{"formula": "Zr adatom on Al(111)", "xc": "r²SCAN+rVV10", "d(ad–Al), shortest, most stable site [Å]": 2.47, "vertical distance above the outermost atom of the clean surface, at the minimum-energy site [Å]": 1.74, "absolute Hirshfeld spin moment of the adatom at its most stable site [Bohr magnetons]": 0.00}